{"formula": "amorphous Ga-Zn oxide (Ga:Zn = 5:1)", "case": "O atom (bonded to 2 Ga and 1 Zn; to 2 Ga and 2 Zn without the defect; 3.34 Å from the defect) at interstitial H (charge -1; as a hydroxyl; nearest metals Ga at 2.3 Å, Ga at 2.4 Å, Ga at 2.4 Å, Ga at 2.9 Å and Ga at 3.0 Å)", "xc": "HSE06 on r2SCAN geometries", "remark": "such values missed their lab check; a learned potential made the glass; metals trap two of the electrons, and in HSE06 such forms are almost never as stable as charge +1", "electric quadrupole coupling constant C_Q of the O-17 nucleus [MHz]": -5.53}
{"formula": "second intermediate in the aqueous cleavage of the Si-Si bond of Si(SiH3)(SnH3)(OH)-SiH3 (a cluster model of SiGeSn) by OH⁻", "case": "3 further explicit waters, etchant at 1 mol/L, associative path; at this point: with the bond broken and a new group on the center", "xc": "ωB97M-V/SMD//B3LYP-D4", "charge of the central Si in Knizia's intrinsic atomic orbital scheme [e]": 1.00, "leaving-silicon IAO charge [e]": -0.24}
{"formula": "amorphous In-Ga-Zn oxide (In:Ga:Zn = 5:1:6)", "case": "O atom (bonded to 1 Ga and 2 Zn; 3.28 Å from the defect) at an O vacancy (charge 0; the missing O was bonded to 3 In and 1 Zn; nearest metals In at 1.5 Å, Zn at 1.8 Å, In at 2.3 Å, In at 2.9 Å and Zn at 3.3 Å)", "xc": "LAK on r2SCAN geometries", "remark": "such values missed their lab check; a learned potential made the glass; the sign means little, as η is near 1", "electric quadrupole coupling constant C_Q of the O-17 nucleus [MHz]": -4.01}
{"formula": "α-quartz SiO2", "sg": "P3221", "case": "Sn on Si's site next to a vacancy of O, charge +1, spin 1/2, about C1 symmetry, nucleus: O with 1 Si at 1.60 Å and 1 Sn at 1.95 Å, 1.95 Å from the atom with the most spin", "xc": "r2SCAN on HSE06 geometries", "remark": "this charge is never the stable one; in a test radical the isotropic part was over 25% off the all-electron value", "¹⁷O isotropic hyperfine coupling constant [MHz]": -27.8, "axial component of the ¹⁷O hyperfine tensor, (A∥ − A_iso)/2 [MHz]": -22.2}
{"formula": "wurtzite GaN with Yb on 33.3% of the cation sites", "case": "stress-free, one quasi-random Ga32Yb16N48 cell", "xc": "r2SCAN+rVV10", "effective coordination number of Ga": 4.0, "mean bond length around Ga [Å]": 1.969, "effective coordination number of Yb": 4.0, "mean bond length around Yb [Å]": 2.187, "effective coordination number of N": 3.7, "mean bond length around N [Å]": 2.014}
{"formula": "alpha-Al2O3", "sg": "R-3c", "case": "vacancy of O next to interstitial H, charge -1, atom: Al with 1 H at 1.78 Å and 4 O at 1.92 to 2.14 Å, 1.4 Å from the defect", "xc": "DFT-r2SCAN", "Al Bader charge q (ground state) [e]": 1.34, "change in Al Bader charge relative to the perfect crystal [e]": -1.17}
{"formula": "isolated neutral Al–Re atom pair", "case": "state: lowest found, ratio: interaction energy / unscreened nuclear repulsion energy", "xc": "scalar-relativistic r2SCAN", "remark": "not checked against measurements", "interatomic screening function at 0.25 Å separation": 0.163, "interatomic screening function at 0.3 Å separation": 0.125, "interatomic screening function at 0.35 Å separation": 0.0973, "interatomic screening function at 0.4 Å separation": 0.0774, "interatomic screening function at 0.45 Å separation": 0.0622, "interatomic screening function at 0.5 Å separation": 0.0500}
{"formula": "fcc Ir(111)/TaN(111)/fcc Ir(111) junction with 3 atomic layers of Ta-terminated rock-salt TaN", "case": "stacking sequence from the bottom, 4:3:4 surface-cell match, coherency strain at most 0.7%, relative azimuthal rotation of close-packed rows between neighbours 30° then 30°, untwinned leads of identical orientation", "xc": "DFT-r2SCAN", "remark": "an idealized interface", "interlayer spacing between the TaN and the upper Ir [Å]": 2.21, "nearest-neighbour N–Ir spacing (minimum) between the TaN and the overlying Ir [Å]": 3.58, "nearest-neighbour Ta–Ir spacing (minimum) between the TaN and the overlying Ir [Å]": 2.47}
{"formula": "the reaction RhCl(PF3)2* + SiH3* → Rh(PF3)2* + SiH3Cl* on Si-terminated MnP-type RhSi(011) (axes b < a < c)", "xc": "rev-vdW-DF2", "remark": "this method puts whole depositions too far uphill", "reaction energy with each species adsorbed separately [eV]": 0.55}
{"formula": "an isolated pair of neutral C and Fe atoms", "case": "lowest electronic state found, relative to the separate atoms", "xc": "scalar-relativistic ωB97M-V", "remark": "not checked against measurements", "pair potential V(r) at r = 1.4 Å [eV]": -2.441}
{"formula": "the transition state of the gas-phase reaction MoCl5 + Si(OCH3)(OSiH3)3 → Mo(OSi(OSiH3)3)Cl4 + CH3Cl", "case": "doublet path; second reactant: a molecular model of a methoxy group; surface modeled: silica", "xc": "ωB97X-D3(BJ)", "modulus of the imaginary frequency ω‡ [cm-1]": 602, "sum of Hirshfeld charges on the atoms of the first reactant [e]": -0.15, "net spin population on the first reactant fragment": 0.98}
{"formula": "gaseous RuCpEt(CO)", "case": "name: carbonyl(cyclopentadienyl)(ethyl)ruthenium", "xc": "ωB97M-V without VV10//ωB97X-D3(BJ)", "remark": "not checked against measurements", "isotropic static electronic polarizability [Å³]": 18.6}